First-principles data

DD-RSH-CAM predicts that Er on Zn's site in Zn4SeS3 (P-43m) (an ordered alloy) has a nearest-neighbor Er-S distance (charge state +1) of 2.56 Å, a displacement of Er from the lattice site in charge state +1 of 0.06 Å, a nearest-neighbor Er-S distance (charge state -1) of 2.56 Å and a displacement of Er from the lattice site in charge state -1 of 0.26 Å.